Computed values

According to DFT (r2SCAN), Sr5In3(001) surface (I4/mcm, No. 140) (outermost layer In, subsurface 2 Sr) has a work function of 3.47 eV. According to DFT (r2SCAN), MgCu2-type LuAl2(110) surface (outermost layer half a layer of Al, subsurface LuAl) has an outer atoms move out from slab middle (Al) of -0.15 Å. At the r²SCAN with HSE06 band edges level, Zn vacancy in MgZnS2 (Pmc21) (in the growth that favours it most) (remark: further charges may be stable) shows a formation energy with Fermi level at valence band top (charge +4) of 1.42 eV, a formation energy with Fermi level at valence band top (charge +3) of 0.98 eV, a formation energy with Fermi level at valence band top (charge +2) of 1.27 eV, a formation energy with Fermi level at valence band top (charge 0) of 2.87 eV, a formation energy with Fermi level at valence band top (charge -1) of 3.77 eV and a formation energy with Fermi level at valence band top (charge -2) of 5.67 eV. At the hybrid DFT (HSE06) level, N on Sb's site in wurtzite-derived Mg2SbN3 (Cmc21) shows a transition level above valence band (+1/0) of 0.71 eV and a transition level below conduction band (+1/0) of 1.99 eV. At the r²SCAN+rVV10 level, a random alloy of Cu0.125Ag0.875AlTe2 (I-42d) shows a volume of 29.8 Å³ per atom. According to DFT (r2SCAN), Y3Co2Ge3(100) surface (Cmcm, No. 63) (outermost layer Y3Co2Ge3, subsurface Y3Co2Ge3) has a surface energy of 1.65 J/m². At the r²SCAN with HSE06 band edges level, a Li atom occupying a Zn lattice site (Li(Zn)) in barium zinc niobium oxide (P-3m1, No. 164) (in the growth that favours it most) shows a formation energy with Fermi level in mid gap of -0.27 eV. At the DFT (r2SCAN) level, the (001) surface of Mn2Ni4GaAl (P4/mmm) (ending in 2 Ni over MnAl and, on the other side, ending in MnGa over 2 Ni) shows a mean surface energy of 2.11 J/m² and a mean tensile surface stress averaged over directions of 2.7 N/m. According to r²SCAN with HSE06 band edges, a Ga vacancy (V(Ga)) in cuspidine-type Pr4Ga2O9 (site 4e at 0.28 0.69 0.87, in the growth that favours it most) (remark: further charges may be stable) has a formation energy with Fermi level in mid gap of 3.34 eV. According to hybrid DFT (HSE06), Ba5Bi3O(001) surface (I4/mcm, No. 140) (outermost layer 0.5 Ba (out of 2 Ba), subsurface BaBi2, from the bulk band edges) has an electron affinity of 1.77 eV. At the r²SCAN with HSE06 band edges level, a N atom occupying an O lattice site (N(O)) in Cd2BeO3 (Cmc21, No. 36) (site 8b at 0.14 0.19 0.55, in the growth that favours it most) shows a formation energy with Fermi level in mid gap of 3.31 eV. According to DFT (r2SCAN), a random alloy of Ag1−xRhx (x = 0.254) (Fm-3m, No. 225) has a volume of 16.3 Å³ per atom. At the r²SCAN+rVV10 level, Sr5Al2As6(010) surface (Pbam, No. 55) (outermost layer half a layer of Sr, subsurface Sr and As, from the bulk band edges) shows an electron affinity of 2.02 eV. According to r²SCAN+rVV10, InGa2PaCl8 (P2/m) has a nearest neighbours (Pa–Cl) of 2.52 Å, a nearest neighbours (Ga–Cl) of 2.62 Å and a nearest neighbours (In–Cl) of 3.12 Å. According to hybrid DFT (HSE06), Ag3BiTe3(10-10) surface (R-3, No. 148) (outermost layer Ag3BiTe3, subsurface Ag3BiTe3, from the bulk band edges) has an electron affinity of 4.04 eV. According to DFT (r2SCAN), EuNi5As3(010) surface (Cmcm, No. 63) (outermost layer 2 Ni, subsurface Eu) has a moment within spheres of topmost atoms (Eu) of 6.78 μB. At the DD-RSH-CAM level, antisite Si on the S sublattice (Si(S)) in HP2-silicon(IV) sulfide (site 4e at 0.41 0.14 0.58) shows a transition level above valence band (+2/+1) of 1.43 eV, a transition level below conduction band (+2/+1) of 3.25 eV, a transition level above valence band (+1/0) of 1.71 eV, a transition level below conduction band (+1/0) of 2.97 eV, a transition level above valence band (0/-1) of 3.37 eV and a transition level below conduction band (0/-1) of 1.32 eV. At the r²SCAN with HSE06 band edges level, H at an interstitial site (H(i)) in caesium oxalate (P21/c, No. 14) shows a zero phonon line (electron capture at charge 0) of 3.20 eV and a relaxation energy (electron capture at charge 0) of 3.04 eV. At the DFT (r2SCAN) level, dimagnesium silicate(10-10) surface (P-3m1, No. 164) (outermost layer half a layer of Mg, subsurface 2 O) shows a filled surface states above valence top of 1.28 eV, an empty surface states below conduction bottom of 2.22 eV and a tensile surface stress averaged over directions of -2.2 N/m. At the r²SCAN+rVV10 level, Ni2AsS2 (P63/mmc, No. 194) shows a layer strain when freed of -0.3 %, a layer spacing in the crystal of 7.13 Å and a shortest contact between layers of 3.25 Å. At the r²SCAN with HSE06 band edges level, Nb on Zr's site in ZrW2O8 (P213) shows a unpaired electrons (charge +1) of 0.00, a unpaired electrons (charge 0) of 1, a unpaired electrons (charge -1) of 2 and a unpaired electrons (charge -2) of 3. According to DFT (r2SCAN), a neutral P vacancy (V(P)) in Zn4P6ON12 (I-43m, No. 217) (P-rich) has a defect formation energy of 8.41 eV. At the DFT (r2SCAN) level, a neutral Sn vacancy (V(Sn)) in TiSn9O20 (C2/m, No. 12) (site 4i at 0.2 0 0.2, Sn-rich) shows a change of net moment of 0.0 μB. At the hybrid DFT (HSE06) level, the (001) surface of Pd2US4 (I41/a) (ending in half a plane of Pd over 2 S, from the bulk band edges) shows an ionization potential of 6.84 eV.